Relaxed structures from a DFT study of interstitial H in amorphous In-Sn-Zn oxide (In:Sn:Zn = 4:1:1)

They can include metastable forms and reference structures, such as a clean host or a free molecule. Learned potentials proposed many of the starting structures, and made any amorphous part.

A periodic cell (HIn40O90Sn10Zn10, charge +1), relaxed in r2SCAN:
151
Lattice="12.4089 0 0 0 12.4089 0 0 0 12.4089" pbc="T T T"
O 5.412 10.612 0.112
In 11.234 1.397 0.282
O 8.294 5.91 0.304
O 1.679 2.253 0.506
In 9.835 4.435 0.469
In 5.054 0.281 0.747
O 7.32 0.349 0.823
In 5.424 8.366 0.794
In 0.873 10.845 0.796
In 3.214 3.619 1.056
O 11.545 3.341 1.209
O 1.589 4.956 1.161
Sn 2.213 7.973 1.214
Zn 8.632 7.75 1.256
O 9.72 10.494 1.447
O 2.838 11.64 1.397
O 6.541 3.406 1.458
O 10.62 7.329 1.571
O 12.393 0.14 1.715
In 8.193 2.022 1.729
O 5.643 6.466 1.684
O 4.109 1.847 1.861
O 3.844 8.918 2.034
In 7.543 10.992 2.027
O 10.063 1.209 2.113
O 7.216 8.912 2.091
O 0.716 9.15 2.072
In 1.977 0.958 2.177
In 7.27 5.259 2.166
O 9.136 4.03 2.516
O 5.552 11.823 2.683
Zn 10.653 11.885 2.686
In 11.138 8.852 2.947
O 2.294 6.834 2.987
O 3.619 4.308 3.061
O 8.439 6.651 3.128
In 3.723 10.758 3.131
In 11.51 2.505 3.171
In 1.464 4.741 3.255
In 4.397 6.297 3.306
In 5.309 2.912 3.35
O 1.264 2.489 3.519
O 7.248 1.864 3.641
In 10.129 5.683 3.822
O 6.071 4.859 3.926
O 8.143 11.601 3.946
O 11.382 10.727 4.047
O 2.18 12.188 4.048
O 11.798 4.41 4.054
O 11.677 7.181 4.249
In 7.416 8.081 4.228
O 9.489 8.768 4.285
O 2.493 9.379 4.394
In 6.262 0.082 4.643
O 5.246 7.692 4.638
O 4.444 1.639 4.801
O 10.566 1.611 4.785
In 1.361 7.529 4.835
Zn 2.403 1.557 4.871
In 8.675 2.642 5.037
O 4.953 10.703 4.998
In 0.878 10.783 5.062
O 1.652 5.426 5.28
In 9.328 10.529 5.358
O 9.208 4.656 5.493
H 6.464 10.067 5.521
Sn 4.052 9.036 5.685
O 7.302 9.59 5.734
In 6.638 5.058 5.89
O 6.669 2.907 5.968
Zn 10.886 7.986 5.96
O 0.266 8.918 6.1
In 12.31 4.626 6.173
O 7.766 6.802 6.156
O 0.336 12.387 6.413
O 2.833 7.629 6.526
Sn 11.007 1.107 6.738
In 4.62 2.546 6.685
O 6.53 0.248 6.761
O 2.519 1.978 6.797
O 4.639 4.732 6.828
O 2.45 10.614 6.781
O 9.705 11.909 6.797
O 9.31 2.261 7.035
O 11.072 6.171 7.001
O 12.174 2.758 7.125
O 9.661 8.971 7.094
Zn 2.889 5.747 7.187
O 5.101 9.177 7.363
Sn 2.102 0.009 7.511
Sn 9.264 5.434 7.545
In 7.543 8.339 7.585
Zn 1.493 9.053 7.638
In 7.404 2.029 7.814
O 7.53 4.516 7.835
O 1.151 4.979 7.923
In 5.537 11.179 7.946
O 3.97 0.192 8.205
In 1.406 2.969 8.518
O 5.523 2.669 8.632
O 7.407 10.166 8.65
O 10.856 0.671 8.788
In 5.664 5.034 8.807
Zn 10.377 8.569 8.845
In 8.931 11.658 8.779
O 9.016 7.001 8.939
O 6.277 7.165 8.879
O 10.353 4.35 8.974
In 4.338 8.053 9.049
O 1.095 0.743 9.056
O 3.805 5.951 9.175
O 2.186 8.061 9.226
O 0.685 10.289 9.158
O 8.396 1.281 9.538
In 12.031 5.549 9.476
O 10.395 10.382 9.684
O 6.13 12.257 9.736
O 3.009 2.491 9.802
Sn 4.677 1.25 9.878
In 10.144 2.451 9.899
O 11.778 7.635 9.914
O 4.535 9.944 9.859
Sn 11.994 11.831 9.875
O 6.907 4.908 10.468
O 1.182 4.637 10.558
Sn 0.996 8.87 10.58
In 7.791 6.798 10.692
In 6.472 10.188 10.695
O 12.023 2.346 10.924
In 1.82 1.33 11.102
In 2.836 5.787 11.052
O 8.222 11.181 11.125
Zn 7.543 0.689 11.233
O 3.679 0.244 11.356
O 0.848 11.957 11.427
O 5.835 1.808 11.498
O 6.594 8.254 11.505
Zn 3.665 10.683 11.465
O 10.649 12.244 11.457
O 11.091 5.5 11.594
O 9.406 8.325 11.709
O 4.139 4.33 11.817
Sn 9.9 10.374 11.803
In 6.112 3.799 11.901
O 11.821 9.543 11.937
O 9.214 2.596 12.022
O 2.195 9.595 12.033
O 0.893 7.318 12.075
Sn 11.248 7.439 12.082
Zn 0.42 4.029 12.274
O 3.582 7.251 12.31

A periodic cell (HIn40O90Sn10Zn10, charge +1), relaxed in HSE06:
151
Lattice="12.4089 0 0 0 12.4089 0 0 0 12.4089" pbc="T T T"
O 5.425 10.633 0.105
In 11.224 1.406 0.269
O 8.309 5.924 0.304
O 1.695 2.254 0.501
In 9.833 4.433 0.462
In 5.048 0.293 0.739
O 7.31 0.371 0.823
In 5.426 8.37 0.814
In 0.886 10.842 0.763
In 3.199 3.623 1.098
O 11.535 3.329 1.21
Sn 2.212 7.98 1.23
O 1.581 4.94 1.25
Zn 8.638 7.775 1.262
O 6.576 3.421 1.439
O 9.669 10.54 1.41
O 2.826 11.656 1.393
O 10.613 7.412 1.563
O 12.391 0.13 1.67
In 8.199 2.021 1.741
O 5.655 6.481 1.709
O 4.123 1.863 1.858
O 3.834 8.95 2.007
In 7.523 11.007 2.016
O 10.07 1.22 2.112
O 7.217 8.927 2.104
O 0.726 9.161 2.053
In 1.949 0.954 2.162
In 7.285 5.274 2.16
O 9.146 4.048 2.496
Zn 10.668 11.866 2.627
O 5.538 11.838 2.67
O 2.313 6.846 3.008
In 11.172 8.837 2.983
O 3.626 4.307 3.095
O 8.455 6.652 3.14
In 3.712 10.767 3.116
In 11.499 2.517 3.175
In 5.327 2.916 3.334
In 1.468 4.735 3.31
In 4.408 6.282 3.314
O 1.255 2.481 3.511
O 7.254 1.873 3.647
O 6.092 4.844 3.922
In 10.109 5.66 3.868
O 8.106 11.598 3.941
O 11.401 10.723 4.013
O 2.175 12.189 4.028
O 11.781 4.397 4.092
O 11.677 7.159 4.24
In 7.419 8.076 4.235
O 9.506 8.78 4.311
O 2.484 9.384 4.39
In 6.237 0.074 4.63
O 5.23 7.712 4.601
Zn 2.428 1.548 4.849
O 10.557 1.626 4.791
O 4.465 1.669 4.801
In 1.361 7.53 4.84
O 4.935 10.696 4.964
In 8.67 2.617 5.061
In 0.876 10.788 5.052
O 1.627 5.427 5.312
In 9.293 10.543 5.341
O 9.132 4.645 5.504
H 6.461 10.067 5.518
Sn 4.05 9.03 5.652
O 7.293 9.593 5.728
In 6.709 5.038 5.872
O 6.688 2.896 5.998
Zn 10.866 7.995 5.956
O 7.706 6.839 6.117
O 0.259 8.911 6.08
In 12.306 4.623 6.205
O 0.336 12.396 6.395
O 2.836 7.627 6.506
O 6.52 0.214 6.742
Sn 11.005 1.093 6.729
In 4.633 2.594 6.667
O 2.548 1.951 6.785
O 4.666 4.748 6.835
O 2.416 10.624 6.759
O 9.711 11.891 6.787
O 11.024 6.141 6.944
O 9.3 2.229 7.046
O 12.175 2.74 7.101
O 9.649 8.954 7.127
Zn 2.885 5.758 7.215
O 5.054 9.206 7.342
Sn 2.099 -0.001 7.5
Sn 9.291 5.397 7.607
In 7.562 8.334 7.577
Zn 1.481 9.067 7.63
In 7.388 1.95 7.809
O 7.542 4.542 7.845
O 1.139 4.937 7.972
In 5.535 11.172 7.956
O 3.943 0.141 8.234
In 1.412 2.912 8.461
O 5.521 2.635 8.607
O 7.402 10.161 8.643
O 10.874 0.651 8.773
In 5.689 5.079 8.781
In 8.943 11.625 8.768
O 6.279 7.202 8.873
Zn 10.374 8.546 8.877
O 1.095 0.727 9.034
O 10.397 4.327 8.997
O 9.014 6.961 8.964
In 4.337 8.074 9.019
O 3.826 5.972 9.18
O 2.196 8.082 9.219
O 0.665 10.27 9.17
O 8.414 1.247 9.52
In 12.061 5.508 9.578
O 10.398 10.383 9.684
O 6.12 12.259 9.723
O 2.99 2.477 9.777
Sn 4.662 1.239 9.859
In 10.158 2.411 9.895
O 11.798 7.609 9.924
O 4.562 9.929 9.868
Sn 11.999 11.821 9.874
O 6.843 4.947 10.489
Sn 1.002 8.857 10.581
O 1.215 4.685 10.655
In 7.781 6.803 10.713
In 6.48 10.177 10.699
O 12.032 2.334 10.913
In 1.812 1.342 11.095
In 2.895 5.786 11.059
O 8.223 11.175 11.107
Zn 7.524 0.672 11.212
O 3.678 0.262 11.353
O 0.859 11.966 11.405
O 10.66 12.247 11.445
O 5.829 1.809 11.465
O 6.604 8.261 11.535
Zn 3.676 10.694 11.455
O 11.085 5.533 11.631
O 9.421 8.347 11.685
Sn 9.899 10.389 11.793
In 6.091 3.781 11.893
O 4.132 4.322 11.87
O 11.819 9.563 11.919
O 9.247 2.604 11.997
O 2.201 9.598 12.009
O 0.879 7.352 12.106
Sn 11.248 7.473 12.091
Zn 0.445 4.036 12.338
O 3.57 7.24 12.344

A periodic cell (HIn40O90Sn10Zn10, charge +1), relaxed in r2SCAN:
151
Lattice="12.4089 0 0 0 12.4089 0 0 0 12.4089" pbc="T T T"
O 5.349 10.494 0.046
In 11.385 1.216 0.238
O 1.71 2.174 0.446
In 9.777 4.345 0.446
O 8.201 5.798 0.352
In 5.091 0.206 0.747
In 5.458 8.266 0.705
O 7.298 0.424 0.837
In 0.851 10.799 0.806
O 11.505 3.232 1.047
In 3.388 3.453 0.998
O 1.746 4.845 0.956
Sn 2.263 7.972 1.223
Zn 8.676 7.577 1.281
O 2.813 11.601 1.357
O 10.024 10.291 1.467
O 10.684 7.171 1.6
In 7.644 10.887 1.646
O 6.377 3.408 1.675
O 12.393 0.065 1.767
O 5.735 6.452 1.769
O 4.101 1.689 1.936
In 8.127 2.015 1.929
O 10.059 1.194 2.008
O 7.282 8.828 1.965
O 0.762 9.1 2.043
O 3.913 8.849 2.064
In 1.95 0.926 2.193
In 7.249 5.151 2.4
O 9.224 4.03 2.566
O 5.696 11.583 2.594
Zn 10.491 11.862 2.734
O 2.291 6.761 2.947
In 11.179 8.87 2.86
O 3.633 4.251 3.002
In 11.361 2.57 3.091
O 8.445 6.614 3.148
In 3.7 10.739 3.056
In 1.5 4.683 3.155
In 4.384 6.224 3.257
O 1.165 2.484 3.458
In 5.295 2.817 3.504
O 8.476 11.476 3.568
In 10.215 5.746 3.748
O 7.277 1.887 3.841
O 11.861 4.448 3.922
O 2.187 12.222 4.04
In 7.52 8.199 4.109
O 11.421 10.734 4.063
O 6.059 4.801 4.223
O 11.759 7.202 4.228
O 9.621 8.662 4.247
O 2.473 9.329 4.39
In 6.583 11.667 4.555
O 5.31 7.505 4.744
O 10.465 1.801 4.807
In 1.371 7.515 4.829
Zn 2.29 1.665 4.885
O 4.216 1.85 4.934
O 4.734 10.702 4.878
In 0.922 10.821 5.038
O 1.585 5.386 5.248
In 8.533 2.753 5.307
In 9.471 10.453 5.274
O 7.368 9.731 5.498
O 9.611 4.629 5.585
Sn 4.103 8.986 5.607
Zn 10.947 8.023 5.942
In 12.13 4.624 6.134
In 6.129 5.802 6.089
O 7.969 6.894 6.069
O 0.299 8.972 6.084
O 0.372 0.115 6.302
O 6.696 2.282 6.427
H 6.675 0.826 6.543
O 2.925 7.587 6.497
Sn 11.03 1.109 6.613
O 9.634 12.019 6.567
O 6.703 12.208 6.589
In 4.594 2.527 6.828
O 2.413 10.745 6.841
O 2.381 2.121 6.887
O 4.461 4.685 6.944
Zn 2.733 5.656 6.952
O 11.101 6.323 7.083
O 9.721 9.086 7.063
O 9.38 2.293 7.266
O 5.134 9.287 7.265
O 12.018 2.803 7.39
Sn 9.174 5.662 7.397
In 7.516 8.53 7.383
Sn 2.104 0.163 7.497
O 7.432 4.65 7.584
Zn 1.404 9.217 7.638
O 1.067 5.021 7.835
O 5.942 6.969 8.008
In 5.446 11.196 7.995
O 4.08 0.436 8.077
In 7.542 2.65 8.291
In 8.861 11.79 8.526
O 10.842 0.495 8.63
In 1.429 3.106 8.65
O 7.437 10.204 8.682
O 5.502 2.839 8.836
O 10.177 4.571 8.939
In 5.481 5.057 8.946
O 8.8 7.172 8.861
In 4.242 8.028 8.852
Zn 10.288 8.608 8.853
O 1.08 0.663 9.112
O 2.124 8.162 9.099
O 0.511 10.257 9.213
In 10.445 2.517 9.311
In 11.988 5.615 9.339
O 3.754 6.045 9.45
O 8.525 1.365 9.653
O 4.552 9.927 9.731
O 10.162 10.403 9.712
O 6.208 12.278 9.71
Sn 4.757 1.288 9.947
O 3.024 2.46 9.87
O 11.71 7.621 9.919
Sn 11.875 11.803 9.901
O 6.999 4.899 10.35
O 1.134 4.574 10.436
Sn 0.966 8.803 10.552
In 6.495 10.153 10.663
O 11.88 2.288 10.819
In 7.942 6.738 10.778
In 1.89 1.186 11.079
O 6.423 8.078 11.209
O 3.72 0.136 11.291
In 2.816 5.652 11.276
Zn 7.738 1.006 11.41
Zn 3.682 10.571 11.385
O 10.442 12.207 11.445
O 0.618 12.044 11.535
O 5.813 1.826 11.581
O 11.068 5.402 11.573
O 9.44 8.143 11.736
Sn 9.926 10.239 11.816
O 4.37 4.321 11.858
O 11.835 9.445 11.907
O 8.042 10.728 11.894
In 6.428 3.806 11.998
O 0.945 7.242 12.038
O 2.164 9.588 11.978
Sn 11.298 7.308 12.102
Zn 0.417 3.932 12.176
O 8.465 2.825 12.274
O 3.616 7.226 12.375

A periodic cell (HIn40O90Sn10Zn10, charge +1), relaxed in HSE06:
151
Lattice="12.4089 0 0 0 12.4089 0 0 0 12.4089" pbc="T T T"
O 5.369 10.519 0.054
In 11.391 1.229 0.232
O 1.696 2.167 0.44
In 9.772 4.361 0.44
O 8.233 5.837 0.361
In 5.092 0.227 0.75
In 5.455 8.271 0.718
O 7.289 0.448 0.842
In 0.865 10.787 0.779
O 11.48 3.224 1.042
In 3.333 3.467 1.04
O 1.693 4.83 1.066
Sn 2.252 7.948 1.229
Zn 8.695 7.603 1.29
O 2.798 11.608 1.354
O 10.029 10.291 1.462
O 10.688 7.226 1.58
In 7.623 10.904 1.635
O 12.394 0.05 1.726
O 6.383 3.447 1.663
O 5.746 6.479 1.789
O 4.095 1.704 1.924
In 8.138 2.039 1.91
O 10.064 1.201 2.011
O 7.292 8.847 1.98
O 3.89 8.862 2.025
O 0.762 9.096 2.016
In 1.93 0.918 2.186
In 7.263 5.174 2.393
O 9.241 4.064 2.545
O 5.681 11.596 2.587
Zn 10.513 11.853 2.704
In 11.192 8.869 2.868
O 3.63 4.255 3.026
O 2.311 6.769 2.97
In 3.681 10.728 3.031
In 11.351 2.579 3.095
In 1.49 4.682 3.208
O 8.463 6.619 3.167
In 4.391 6.209 3.256
O 1.153 2.474 3.448
In 5.308 2.838 3.487
O 8.441 11.448 3.573
O 7.298 1.972 3.807
In 10.202 5.718 3.8
O 11.846 4.424 3.978
O 2.183 12.219 4.028
In 7.548 8.204 4.103
O 11.427 10.735 4.06
O 6.062 4.824 4.21
O 11.756 7.188 4.201
O 9.639 8.676 4.266
O 2.453 9.325 4.39
In 6.558 11.582 4.542
O 5.301 7.492 4.743
O 10.462 1.793 4.81
In 1.354 7.515 4.829
O 4.731 10.625 4.816
Zn 2.304 1.661 4.87
O 4.22 1.908 4.925
In 0.921 10.826 5.042
In 8.535 2.734 5.305
O 1.559 5.384 5.275
In 9.469 10.463 5.271
O 7.372 9.694 5.513
O 9.54 4.608 5.588
Sn 4.084 8.95 5.584
Zn 10.938 8.02 5.938
In 6.143 5.819 6.067
O 7.985 6.873 6.09
O 0.291 8.965 6.075
In 12.14 4.616 6.175
O 0.365 0.129 6.294
O 6.703 2.262 6.417
H 6.632 0.79 6.501
O 2.902 7.569 6.466
O 6.624 12.185 6.533
Sn 11.026 1.101 6.607
O 9.624 12.013 6.574
In 4.606 2.552 6.813
O 2.368 10.77 6.824
O 2.398 2.11 6.887
O 4.485 4.703 6.935
Zn 2.73 5.654 6.963
O 11.071 6.295 7.029
O 9.721 9.089 7.083
O 9.389 2.281 7.268
O 5.039 9.318 7.258
O 12.026 2.786 7.38
Sn 9.174 5.636 7.409
In 7.56 8.516 7.392
Sn 2.096 0.171 7.495
O 7.434 4.633 7.635
Zn 1.393 9.23 7.635
O 1.064 4.995 7.884
O 5.957 7.008 7.975
In 5.444 11.19 8.006
O 4.059 0.407 8.095
In 7.535 2.601 8.268
In 8.901 11.749 8.537
O 10.856 0.472 8.624
In 1.425 3.072 8.646
O 7.435 10.203 8.675
O 5.501 2.833 8.816
In 4.252 8.049 8.84
O 10.216 4.552 8.928
In 5.534 5.08 8.906
O 8.807 7.142 8.879
Zn 10.295 8.591 8.875
O 1.083 0.664 9.108
O 2.144 8.183 9.098
O 0.495 10.243 9.221
In 10.441 2.493 9.296
In 11.999 5.575 9.419
O 3.814 6.065 9.44
O 8.532 1.348 9.636
O 10.167 10.401 9.724
O 6.199 12.282 9.693
O 4.591 9.911 9.754
Sn 4.753 1.284 9.928
O 3.016 2.443 9.857
O 11.739 7.598 9.915
Sn 11.893 11.8 9.906
O 6.937 4.962 10.409
O 1.166 4.582 10.491
Sn 0.977 8.796 10.549
In 6.511 10.167 10.677
O 11.859 2.283 10.802
In 7.942 6.759 10.805
In 1.909 1.18 11.084
In 2.866 5.65 11.234
O 3.738 0.15 11.294
O 6.453 8.11 11.258
Zn 7.726 1.035 11.403
Zn 3.7 10.577 11.393
O 5.817 1.836 11.546
O 0.658 12.03 11.508
O 10.488 12.195 11.45
O 11.066 5.428 11.587
O 9.461 8.168 11.709
Sn 9.937 10.248 11.823
O 4.321 4.292 11.898
O 11.842 9.453 11.886
O 8.061 10.754 11.893
In 6.38 3.804 11.999
O 0.937 7.257 12.046
O 2.177 9.577 11.958
Sn 11.303 7.335 12.101
Zn 0.43 3.948 12.227
O 8.452 2.853 12.274
O 3.602 7.187 12.4

A periodic cell (HIn40O90Sn10Zn10, charge +1), relaxed in r2SCAN:
151
Lattice="12.4089 0 0 0 12.4089 0 0 0 12.4089" pbc="T T T"
O 5.254 10.63 0.009
Zn 0.479 4.239 0.072
In 11.389 1.287 0.223
H 2.872 9.41 0.244
O 8.2 5.927 0.335
O 1.714 2.465 0.537
In 9.748 4.431 0.452
In 5.006 0.25 0.765
O 7.208 0.456 0.827
In 5.295 8.308 0.791
In 0.869 10.808 0.87
O 11.507 3.312 1.062
In 3.38 3.681 1.136
Zn 8.599 7.704 1.269
O 1.632 5.243 1.356
Sn 2.083 7.452 1.375
O 2.798 11.694 1.382
O 9.952 10.356 1.463
O 6.408 3.42 1.611
O 10.574 7.25 1.58
O 3.523 8.98 1.703
In 7.582 10.957 1.689
O 12.402 0.125 1.774
In 8.145 2.043 1.787
O 5.527 6.49 1.81
O 4.077 1.788 1.909
O 10.068 1.235 1.972
O 7.19 8.902 1.99
O 0.729 8.979 1.994
In 1.944 1.016 2.176
In 7.199 5.265 2.199
O 9.207 4.062 2.555
O 5.633 11.607 2.638
Zn 10.469 11.903 2.747
In 11.173 8.846 2.878
In 11.386 2.618 3.082
In 3.664 10.757 3.076
O 3.609 4.231 3.156
O 8.334 6.649 3.192
O 2.426 6.776 3.281
In 5.362 2.75 3.446
O 1.166 2.513 3.521
In 1.507 4.686 3.458
In 4.471 6.171 3.543
O 8.441 11.501 3.609
O 7.287 1.706 3.716
In 10.101 5.755 3.863
O 6.077 4.782 4.005
O 11.409 10.705 4.034
O 2.129 12.205 4.012
O 11.784 4.443 4.109
In 7.395 8.252 4.145
O 11.787 7.189 4.206
O 9.59 8.603 4.291
O 2.48 9.374 4.39
O 5.281 7.787 4.611
O 10.542 1.637 4.716
In 6.558 11.91 4.653
Zn 2.331 1.558 4.878
O 4.282 1.746 4.869
In 1.368 7.541 4.974
In 0.894 10.781 5.037
O 4.715 10.87 4.978
In 8.655 2.593 5.091
In 9.416 10.428 5.243
O 9.132 4.628 5.485
O 1.642 5.402 5.479
O 7.362 9.795 5.566
Sn 4.096 9.113 5.661
In 6.789 5.018 5.9
Zn 10.885 8.024 5.93
O 6.693 2.853 6.019
O 0.27 8.953 6.175
In 12.221 4.644 6.261
O 7.864 6.801 6.264
O 0.423 0 6.362
Sn 11.085 1.052 6.591
O 2.936 7.675 6.579
O 9.753 11.927 6.556
In 4.593 2.614 6.686
O 6.765 0.096 6.763
O 2.468 2 6.83
O 4.689 4.773 6.79
O 2.483 10.614 6.842
O 10.999 6.242 6.872
O 9.385 2.195 7.137
O 9.676 9.054 7.127
O 12.109 2.738 7.162
Zn 2.881 5.729 7.188
O 5.242 9.216 7.28
In 7.483 8.508 7.426
Sn 2.163 0.025 7.519
Sn 9.225 5.588 7.566
Zn 1.491 9.117 7.695
In 7.399 1.936 7.825
O 7.595 4.489 7.871
O 1.073 4.962 8.044
In 5.591 11.209 7.962
O 4.05 0.275 8.166
In 1.391 2.931 8.477
In 9.037 11.61 8.497
O 10.925 0.494 8.623
O 5.553 2.681 8.613
O 7.485 10.198 8.748
In 5.721 5.068 8.752
O 6.299 7.219 8.789
O 10.395 4.431 8.899
In 4.354 8.06 8.908
Zn 10.337 8.559 8.886
O 9.044 7.035 9.021
O 1.152 0.711 9.093
O 3.821 5.942 9.086
O 2.22 8.096 9.228
O 0.711 10.318 9.294
In 10.239 2.405 9.403
O 8.476 1.167 9.535
In 12.064 5.492 9.631
O 4.582 9.985 9.678
O 10.317 10.382 9.719
O 3.009 2.599 9.78
O 6.135 12.268 9.8
Sn 4.684 1.327 9.884
O 11.782 7.609 9.931
Sn 11.996 11.855 9.945
O 6.814 5.01 10.477
Sn 0.999 8.792 10.602
O 1.23 4.649 10.747
In 7.734 6.852 10.679
In 6.476 10.171 10.71
O 11.883 2.276 10.751
In 3.042 5.62 10.978
In 1.798 1.497 11.118
Zn 3.708 10.866 11.133
Zn 7.55 0.67 11.248
O 3.589 0.351 11.304
O 10.5 12.265 11.408
O 5.798 1.804 11.496
O 6.423 8.216 11.469
O 11.08 5.487 11.641
O 0.697 12.191 11.601
O 9.4 8.303 11.704
Sn 9.927 10.344 11.816
O 8.053 10.949 11.798
In 6.436 3.696 11.928
O 4.345 4.29 11.898
O 11.882 9.579 11.902
O 2.291 9.783 11.899
O 0.836 7.341 12.095
Sn 11.205 7.435 12.098
O 8.536 2.876 12.183
O 3.456 7.167 12.287

A periodic cell (HIn40O90Sn10Zn10, charge +1), relaxed in HSE06:
151
Lattice="12.4089 0 0 0 12.4089 0 0 0 12.4089" pbc="T T T"
Zn 0.468 4.137 0.017
O 5.328 10.62 0.103
In 11.374 1.313 0.218
O 8.24 5.966 0.344
In 9.75 4.447 0.433
O 1.693 2.305 0.486
In 5.043 0.255 0.81
In 0.916 10.829 0.777
O 7.224 0.48 0.869
In 5.518 8.497 0.948
O 11.479 3.305 1.057
In 3.324 3.6 1.134
O 1.689 4.976 1.266
Zn 8.648 7.731 1.301
Sn 2.127 7.886 1.334
O 2.822 11.67 1.391
O 9.905 10.42 1.478
O 6.411 3.478 1.594
O 10.614 7.335 1.597
O 12.405 0.105 1.701
In 8.159 2.094 1.793
O 5.588 6.567 1.756
In 7.664 11.038 1.78
O 4.084 1.781 1.93
O 3.745 8.927 1.937
O 10.078 1.253 1.99
O 7.297 8.979 2.085
O 0.725 9.169 2.063
In 1.926 0.98 2.182
In 7.212 5.303 2.193
O 9.234 4.121 2.531
O 5.649 11.631 2.699
Zn 10.589 11.93 2.719
In 11.164 8.887 2.923
In 11.382 2.646 3.083
O 3.631 4.29 3.131
O 2.325 6.818 3.074
In 3.674 10.793 3.118
O 8.366 6.672 3.191
In 5.368 2.824 3.444
In 1.505 4.708 3.354
In 4.428 6.241 3.402
O 1.16 2.51 3.49
O 7.315 1.863 3.695
O 8.408 11.562 3.71
In 10.111 5.75 3.855
O 6.068 4.86 3.991
O 2.133 12.22 4.02
O 11.793 4.457 4.094
O 11.409 10.735 4.059
O 11.76 7.201 4.192
In 7.43 8.197 4.246
O 9.595 8.648 4.332
O 2.47 9.368 4.403
O 5.261 7.757 4.6
O 10.538 1.708 4.744
In 6.534 11.808 4.722
Zn 2.325 1.603 4.877
O 4.257 1.866 4.87
In 1.357 7.543 4.896
O 4.685 10.831 5.005
In 8.647 2.641 5.109
In 0.899 10.795 5.06
In 9.405 10.459 5.272
O 1.64 5.434 5.383
O 9.12 4.671 5.495
Sn 4.089 9.061 5.644
O 7.347 9.781 5.606
In 6.751 5.046 5.891
O 6.687 2.879 6.046
Zn 10.888 8.032 5.95
O 0.271 8.938 6.13
In 12.258 4.653 6.229
O 7.81 6.849 6.229
O 0.395 0.046 6.347
O 2.903 7.665 6.549
Sn 11.062 1.083 6.601
O 9.726 11.952 6.585
In 4.587 2.66 6.699
O 6.688 0.073 6.774
O 4.686 4.797 6.844
O 2.403 10.655 6.823
O 2.474 1.997 6.862
O 11.002 6.224 6.876
O 9.349 2.209 7.148
O 12.101 2.765 7.168
Zn 2.873 5.747 7.165
O 9.67 9.055 7.152
O 5.158 9.233 7.306
Sn 2.124 0.046 7.524
In 7.493 8.506 7.472
Sn 9.221 5.594 7.553
Zn 1.471 9.114 7.665
In 7.364 1.877 7.805
O 7.561 4.572 7.85
O 1.093 4.957 8.007
In 5.545 11.186 8.004
O 3.989 0.201 8.235
In 1.376 2.933 8.509
In 9.013 11.608 8.514
O 10.9 0.513 8.621
O 5.542 2.622 8.609
O 7.459 10.202 8.748
In 5.732 5.133 8.766
O 6.276 7.263 8.819
O 10.361 4.442 8.901
In 4.326 8.081 8.922
Zn 10.313 8.566 8.924
O 9.011 7.037 9.014
O 1.11 0.729 9.086
O 3.82 5.967 9.135
O 2.196 8.127 9.228
O 0.595 10.298 9.225
In 10.2 2.412 9.403
O 8.458 1.161 9.523
In 12.025 5.5 9.602
O 10.275 10.398 9.735
O 3.007 2.546 9.808
O 4.571 9.933 9.811
O 6.141 12.244 9.797
Sn 4.691 1.27 9.893
Sn 11.952 11.852 9.917
O 11.79 7.598 9.957
O 6.788 5.036 10.505
Sn 0.951 8.843 10.579
O 1.179 4.608 10.671
In 7.738 6.862 10.722
In 6.477 10.179 10.732
O 11.797 2.285 10.76
In 3.003 5.477 10.95
In 1.87 1.352 11.105
O 3.657 0.253 11.328
Zn 7.552 0.655 11.259
Zn 3.667 10.711 11.384
O 10.543 12.245 11.432
O 5.801 1.795 11.491
O 6.489 8.254 11.545
O 0.737 12.092 11.504
O 11.076 5.514 11.64
H 3.315 8.004 11.66
O 9.424 8.313 11.714
Sn 9.911 10.349 11.832
O 8.062 11.004 11.767
In 6.413 3.689 11.923
O 4.324 4.298 11.943
O 2.221 9.576 11.944
O 11.839 9.555 11.911
Sn 11.231 7.444 12.122
O 8.524 2.904 12.195
O 3.486 7.204 12.18
O 0.857 7.345 12.188
